formula, space group, theory, remark, result
CsRbCdSnCl6, R3, AM05, -, directional harmonic mean hole mass ⟨1/m_h*⟩⁻¹ 0.660 mₑ
Na3InI3Cl3, P1, DFT-PBEsol, doubtful, directional harmonic mean hole mass ⟨1/m_h*⟩⁻¹ 1.077 mₑ
Mg2Sn2PAs3, C2, hybrid DFT (HSE06), -, directional harmonic mean hole mass ⟨1/m_h*⟩⁻¹ 0.229 mₑ
KLiZrF6, P312, DFT (r2SCAN), doubtful, directional harmonic mean hole mass ⟨1/m_h*⟩⁻¹ 7.518 mₑ
Ba2Y2O5, C2/m, r2SCAN+D3(BJ)-ATM, -, directional harmonic mean hole mass ⟨1/m_h*⟩⁻¹ 1.365 mₑ
CsAgH4N2, Pm, DFT-PBEsol, -, directional harmonic mean hole mass ⟨1/m_h*⟩⁻¹ 2.931 mₑ
GaB2NP2, P3m1, DFT (r2SCAN), -, directional harmonic mean hole mass ⟨1/m_h*⟩⁻¹ 0.359 mₑ
ordered In0.5Ga0.5F3, R-3, DFT-PBEsol, doubtful, directional harmonic mean hole mass ⟨1/m_h*⟩⁻¹ 3.310 mₑ; Poisson's ratio ν_H in the Hill approximation 0.075
Na3VS2Se2, Fmm2, DFT (r2SCAN), -, directional harmonic mean hole mass ⟨1/m_h*⟩⁻¹ 0.644 mₑ
Mo3Te2SSe3, Cm, rVV10, -, directional harmonic mean hole mass ⟨1/m_h*⟩⁻¹ 1.136 mₑ; G_Hill 26.38 GPa; Young's modulus (Voigt–Reuss–Hill average) 66.57 GPa; highest zone-center phonon frequency of the computed cell 367.2 1/cm; ΔH_mix relative to MoSSe (Cm) and MoTeSe (Cm) -1.61 meV per atom; Poisson's ratio ν_H in the Hill approximation 0.262
Na2HfBr2I4, C2/m, DFT (r2SCAN), doubtful, directional harmonic mean hole mass ⟨1/m_h*⟩⁻¹ 1.672 mₑ
NaZnTeH, R-3m, r2SCAN+D4, -, directional harmonic mean hole mass ⟨1/m_h*⟩⁻¹ 0.864 mₑ